Al5P4As (I-4) was studied in r2SCAN, where its min. optical phonon freq. at Γ (imag. as negative) equals 148.5 cm⁻¹.

Experiment gives BeO (P63mc) an electronic permittivity of 3 (alpha, 300 K, approximate). Within PBEsol, wurtzite BeO (P63mc) is found to have a min. optical phonon freq. at Γ (imag. as negative) of 323.7 cm⁻¹ and a relative permittivity εr (electronic contribution, averaged over directions) of 3.124.

wurtzite AlSb (P63mc, #186) was studied in LDA, where its min. optical phonon freq. at Γ (imag. as negative) equals 44.60 cm⁻¹.

Within MACE-MPA-0 (machine-learned potential), NbZr6N7 (R-3m, #166) is found to have a min. optical phonon freq. at Γ (imag. as negative) of 65.19 cm⁻¹.

Rh3Cr (Pm-3m, #221) was studied in PBEsol, where its min. optical phonon freq. at Γ (imag. as negative) equals 170.1 cm⁻¹.

niccolite (NiAs) (-2.4% (0001) biaxial strain, out-of-plane dimension fixed) was studied in SevenNet-0 (machine-learned potential), where its min. optical phonon freq. at Γ (imag. as negative) equals 124.9 cm⁻¹.

Within PBEsol, Al2InScO6 (P-3m1, #164) (at 9 GPa) is found to have a min. optical phonon freq. at Γ (imag. as negative) of 114.5 cm⁻¹ and a relative permittivity εr (electronic contribution, averaged over directions) of 3.970.

Within MACE-MPA-0 (machine-learned potential), a sheet of MoS2 (+0.5% uniaxial strain along a shortest lattice vector) is found to have a min. optical phonon freq. at Γ (imag. as negative) of 252.7 cm⁻¹.